Simulation summary

| formula | system | theory | remark | result |
|---|---|---|---|---|
| OH-terminated SiO$_{2}$(101) (α-cristobalite, single silanols, 4.9 OH nm⁻²) | etch step (*CH2)(*O)2SiF + HCl(g) → (*CH2)(*O)SiClF + *OH (HCl breaking the Si-O back bond; CH2 in place of one of the site's O neighbours), 1.63 nm² cell | r2SCAN+rVV10 | - | highest occupied level of the slab (before the step, relative to vacuum) -8.18 eV; lowest unoccupied level of the slab (before the step, relative to vacuum) -1.49 eV; change in the cell's outward dipole (at the transition state, from the surface before the step) -0.30 e Å |
| Si(100)-(2×1), with one OH and one H on each dimer, and every OH on the same side of the row | reaction O-H* + SiH(NMe2)3 → O-SiH(NMe2)2* + HNMe2 (first ligand exchange), 1.18 nm² cell | r2SCAN+rVV10 | its k-points omit Γ, so the gap may be too wide | highest occupied level of the slab (before the step, relative to vacuum) -4.93 eV; lowest unoccupied level of the slab (before the step, relative to vacuum) -3.39 eV; highest occupied level of the slab (after the step, with any gaseous product gone, relative to vacuum) -4.45 eV |
| (0001) face of 4H-SiC with one hydrogen atom bonded to every surface silicon atom | etch step (*C)2SiH2 + H(g) → (*C)SiH3 + *C• (H• breaking the Si-C back bond, from the Si side; once the site has reacted with 1 H2), 0.98 nm² cell | r2SCAN+rVV10 | on the hexagonally stacked one of this polytype's two terraces | highest occupied level of the slab (before the step, relative to vacuum) -6.07 eV; lowest unoccupied level of the slab (before the step, relative to vacuum) -3.28 eV |
| a-Si$_{3}$N$_{4}$ surface model with 4.3 NH$_{2}$ sites and 4.3 NH sites per nm² | etch step (*N)3Si(NH2) + HF(g) + NH3(g) → (*N)2SiF(NH2) + *NH + NH3(g) (HF breaking the Si-N back bond, with NH3 as the proton's relay), at the Si that starts bonded to N at 1.72, N at 1.75, N at 1.77 and N at 1.77 Å, whose 1.77 Å bond breaks, 1.16 nm² cell | r2SCAN+rVV10 | its edge-sharing tetrahedra may be unusually reactive; one patch of a glass that a learned potential made; one site of one small amorphous model; the surface is metastable, as it has a lower form | highest occupied level of the slab (after the step, with any gaseous product gone, relative to vacuum) -4.70 eV; lowest unoccupied level of the slab (after the step, with any gaseous product gone, relative to vacuum) -0.81 eV; change in the cell's outward dipole (after the step, with any gaseous product gone, from the surface before the step) -0.14 e Å |
| amorphous Si$_{2}$N$_{2}$O surface bearing 1.7 NH$_{2}$ groups, 3.4 OH groups and 3.4 NH groups per square nanometer | etch step (*NH)(*O)SiF2 + HF(g) + HF(g) → (*O)SiF3···*NH2 + HF(g) (HF adding across the Si-N back bond, with a second HF as the proton's relay; once the site has reacted with 1 HF), at the Si that starts bonded to F at 1.58, F at 1.60, O at 1.62 and N at 1.68 Å, 1.18 nm² cell | r2SCAN+rVV10 | one patch of a glass that a learned potential made; one site of one small amorphous model; the surface is metastable, as it has a lower form | highest occupied level of the slab (before the step, relative to vacuum) -5.51 eV; lowest unoccupied level of the slab (before the step, relative to vacuum) -1.11 eV; change in the cell's outward dipole (at the transition state, from the surface before the step) -0.72 e Å; Hirshfeld charge of the reacting Si atom (at the transition state) 0.54 e |
| Si0.5Ge0.5(100)-(2×1), with one H on each dimer atom, after replacing 0.8 H per nm² by Br | 1.23 nm² cell | HSE06//r2SCAN+rVV10 | one random arrangement of the alloy; r2SCAN+rVV10 missed its lab check on level shifts | highest occupied level of the slab (relative to vacuum) -5.45 eV; lowest unoccupied level of the slab (relative to vacuum) -3.62 eV |
| fluorinated (0001)-oriented α-phase Al$_{2}$O$_{3}$ with 15.3 bridging F nm⁻², loaded with 4.4 HF nm⁻² | 1.37 nm² cell | r2SCAN+rVV10 | a rebuilt layer, which a real surface needn't reach | highest occupied level of the slab (relative to vacuum) -8.27 eV; lowest unoccupied level of the slab (relative to vacuum) -1.46 eV |
| initially bare (10$\bar{1}$0) surface of wurtzite ZnO, with 3.0 nm⁻² O each replaced by 2 Br | 1.34 nm² cell | HSE06//r2SCAN+rVV10 | a rebuilt layer, which a real surface needn't reach | highest occupied level of the slab (relative to vacuum) -7.45 eV; lowest unoccupied level of the slab (relative to vacuum) -4.78 eV |
| initially clean Ge(100)-p(2×2) with buckled dimers after adsorption of 0.8 HF molecules per nm² | 1.28 nm² cell | HSE06//r2SCAN+rVV10 | r2SCAN+rVV10 missed its lab check on level shifts | highest occupied level of the slab (relative to vacuum) -5.41 eV; lowest unoccupied level of the slab (relative to vacuum) -4.55 eV |
| a-HfO$_{2}$ slab with 6.7 surface OH per nm² | full inhibitor layer of isopropanol (bound by iPrOH + OH* → C3H7O* + H2O), 1.19 nm² cell, 5.0 molecules per nm² | r2SCAN+rVV10 | one patch of a glass that a learned potential made; the full layer is unfavourable at 200 °C and 100 Pa | highest occupied level of the slab (relative to vacuum) -5.35 eV; lowest unoccupied level of the slab (relative to vacuum) -1.03 eV |
| bare α-Fe2O3(01-12) | 1.35 nm² cell | r2SCAN+rVV10 | - | highest occupied level of the slab (relative to vacuum) -5.79 eV; lowest unoccupied level of the slab (relative to vacuum) -4.45 eV |
| hydroxylated anatase TiO2(001), with 4.7 terminal OH per nm², after adsorbing 6.2 HCl per nm² | 1.28 nm² cell | r2SCAN+rVV10 | - | highest occupied level of the slab (relative to vacuum) -7.69 eV; lowest unoccupied level of the slab (relative to vacuum) -5.39 eV |